1. pristine monoclinic HfO2(-111), Hf atom (in C9H17HfN2; bonded to 2 N and 5 C, and to 3 O of the surface) of the adsorbed product of the step HfCp(NMe2)3 → Hf(C5H5)(NMe2)2* + NMe2*, coverage 0.76 per nm²: PBEsol ΔSCF on r²SCAN+rVV10 geometries (remark: its lab check passed, but had no case like this; its calibration, in a metal, may not carry over; the product may have lower forms; less sure for a transition metal in a compound) core-level Hf 4f7/2 binding energy (from the vacuum level of the adsorbate-free surface, calibrated to one measured line) 21.36 eV
2. dried amorphous SiO2, with strained, exposed Si and 1.4 free OH per nm², Hf atom (in HfI4; bonded to 4 I, and to O of the surface) of reacted HfI4 (inserted into a surface Si-O bond), coverage 0.69 per nm²: r²SCAN ΔSCF on r²SCAN+rVV10 geometries (remark: its lab check passed, but had no case like this; one small patch, and a learned potential made the glass; the surface is metastable, as it has a lower form; its calibration, in a metal, may not carry over; other products may be lower; less sure for a transition metal in a compound) core-level Hf 4f7/2 binding energy (from the vacuum level of the adsorbate-free surface, calibrated to one measured line) 22.72 eV